{"compound": "rhombohedral Lu2GeI2", "space_group": "R-3m", "method": "r²SCAN+rVV10 shifted to the HSE06 gap", "long-wavelength index of refraction": 3.24, "clamped-ion dielectric permittivity ε(∞)": 10.5, "589 nm refractive index": 2.85, "static electronic birefringence": 0.689, "optical birefringence at 589 nm": 0.419, "threshold energy for direct absorption of 1 per micrometer [eV]": 1.13}